DFT results

Within r2SCAN+rVV10, Bi3GaIn4 in C2/m is found to have a Ga 4p PDOS per atom integrated over occupied states of 1.9, an occupied Ga 4p band center relative to the Fermi level of -3.74 eV, a Bi 6s PDOS per atom integrated over occupied states of 1.8, an occupied Bi 6s band center relative to the Fermi level of -10.78 eV, a Bi 6p PDOS per atom integrated over occupied states of 3.0 and an occupied Bi 6p band center relative to the Fermi level of -2.78 eV.
PuAcK2O6 in P2_1/c was studied in r2SCAN+U, where its Pu 6d PDOS per atom integrated over occupied states equals 1.7, its occupied Pu 6d band center relative to the valence band maximum equals -2.89 eV, its Pu 5f PDOS per atom integrated over occupied states equals 4.7, its occupied Pu 5f band center relative to the valence band maximum equals -1.75 eV, its O 2p PDOS per atom integrated over occupied states equals 4.6 and its occupied O 2p band center relative to the valence band maximum equals -1.71 eV.
Within r2SCAN, YbTm2S4 in Pnma is found to have a Tm 5d PDOS per atom integrated over occupied states of 1.8, an Yb 5d PDOS per atom integrated over occupied states of 1.6, an Yb 4f PDOS per atom integrated over occupied states of 13.7, an occupied Yb 4f band center relative to the Fermi level of -0.18 eV, a S 3p PDOS per atom integrated over occupied states of 4.7 and an occupied S 3p band center relative to the Fermi level of -4.19 eV.
Within r2SCAN, Ca2LaPt in Pnma is found to have a La 5d PDOS per atom integrated over occupied states of 2.5, an occupied La 5d band center relative to the Fermi level of -1.56 eV, a La 4f PDOS per atom integrated over occupied states of 0.1, an occupied La 4f band center relative to the Fermi level of -2.39 eV, a Pt 5d PDOS per atom integrated over occupied states of 9.2 and an occupied Pt 5d band center relative to the Fermi level of -3.43 eV.
AlGa3Au4Y2 in P-4m2 was studied in r2SCAN, where its Ga 4p PDOS per atom integrated over occupied states equals 2.5, its occupied Ga 4p band center relative to the Fermi level equals -3.37 eV, its Al 3p PDOS per atom integrated over occupied states equals 2.3 and its occupied Al 3p band center relative to the Fermi level equals -3.60 eV.
InScZnS4 in Imma was studied in r2SCAN, where its Zn 3d PDOS per atom integrated over occupied states equals 10, its occupied Zn 3d band center relative to the valence band maximum equals -6.18 eV, its Sc 3d PDOS per atom integrated over occupied states equals 1.5, its In 5s PDOS per atom integrated over occupied states equals 0.9, its occupied In 5s band center relative to the valence band maximum equals -6.15 eV and its In 5p PDOS per atom integrated over occupied states equals 1.6.
Ir6RuMn in P-6m2 was studied in r2SCAN, where its Mn 3d PDOS per atom integrated over occupied states equals 5.6, its occupied Mn 3d band center relative to the Fermi level equals -2.91 eV, its Ru 4d PDOS per atom integrated over occupied states equals 7.2, its occupied Ru 4d band center relative to the Fermi level equals -3.66 eV, its Ir 5d PDOS per atom integrated over occupied states equals 7.9 and its occupied Ir 5d band center relative to the Fermi level equals -3.91 eV.
Within r2SCAN, Pt3NiBa2Sb4 in P-4m2 is found to have a Ba 5p PDOS per atom integrated over occupied states of 6.0, an occupied Ba 5p band center relative to the Fermi level of -13.47 eV, a Ni 3d PDOS per atom integrated over occupied states of 9.0, an occupied Ni 3d band center relative to the Fermi level of -1.33 eV, a Pt 5d PDOS per atom integrated over occupied states of 9.2 and an occupied Pt 5d band center relative to the Fermi level of -3.52 eV.